| crystal | space group | case | theory | remark | distance from Au to its nearest atom (in the bulk, charge +1) [Å] | Löwdin charge of Au (in the bulk, charge +1) [e] |
|---|---|---|---|---|---|---|
| Si | Fd-3m, cubic | Au_i at the Lomer dislocation, Burgers vector 1/2⟨110⟩, line along ⟨110⟩, glide plane (001), core structure: 5/7 ring, one defect per 15.4 Å of line | DFT-r2SCAN | the crystal between the cell's cores is strongly sheared | 2.45 | 0.77 |